orthorhombic KNa$_{2}$SbS$_{2}$Se$_{2}$ [Fmm2] was studied in HSE06 (remark: doubtful: it includes the strain energy of another functional's geometry), where its ΔH$_{mix}$ relative to Na$_{3}$SbS$_{2}$Se$_{2}$ (Fmm2) and K$_{3}$SbS$_{2}$Se$_{2}$ (Fmm2) equals -20.67 meV/atom.